Computed values

Ni4CuAl3 in P4/mmm, neutral Cu vacancy, 32-atom cell by r²SCAN → DOS near E_F (about ±0.4 eV) 0.469 states/eV per atom
HfTaS2Se2 in P3m1 by mBEEF → DOS near E_F (about ±0.4 eV) 0.336 states/eV per atom